| Compound | Space group | Case | Method | Mean electron mass [m_e] |
|---|---|---|---|---|
| KAs4O6I | P6/mmm | +1.5% biaxial strain in the (0001) plane | PBE | 0.37 |